EAM (force field) predicts that Fe2Co5Ni (P4/mmm) has a softest optical mode frequency at q = 0 (negative if unstable) of 79.53 cm-1. GGA-PBEsol gives a two-dimensional structure of GeSe a softest optical mode frequency at q = 0 (negative if unstable) of 70.92 cm-1.